First-principles data

crystal	symmetry	system	functional	E − E_ref (RPBE, ref: lower-energy structure in the trial report) [meV/atom]
BaSe (barium selenide)	Pm-3m	compare: structure	RPBE against the same structure relaxed again	229